Calculated properties

## ilmenite-type MgGeO$_{3}$, (0001) slab, 18.3 Å film
DFT (LDA) results
remark: doubtful: it includes the strain energy of another functional's geometry
γ$_{surf}$: 1.3 J/m2

## PtAgCuZn (Pmm2), (110) surface, 4.5 Å film
PET-MAD-S 1.6 (machine-learned potential) results
γ$_{surf}$: 1.1 J/m2

## BiAsO4 (I41/a), (001) surface, 11.6 Å film
DFT-PBEsol results
γ$_{surf}$: 0.5 J/m2

## tetragonal LaRu$_{2}$P$_{2}$ (#139), (101) slab, 11.3 Å film
r²SCAN+rVV10 results
remark: doubtful: it includes the strain energy of another functional's geometry
γ$_{surf}$: 1.8 J/m2

## rhombohedral TiNbC$_{2}$ (#166), (11-20) slab, 7.7 Å film
MACE-MPA-0 (machine-learned potential) results
γ$_{surf}$: 3.0 J/m2

## monoclinic LiNbO$_{3}$ (#15), (001) slab, 14.7 Å film
WC results
remark: doubtful: it includes the strain energy of another functional's geometry
γ$_{surf}$: 2.5 J/m2

## orthorhombic PtSn$_{4}$ (#68), (001) slab, 9.6 Å film
PET-OMAD-S (machine-learned potential) results
γ$_{surf}$: 0.8 J/m2

## monoclinic IrPt (#12), (100) slab, 13.5 Å film
MACE-MPA-0 (machine-learned potential) results
γ$_{surf}$: 2.0 J/m2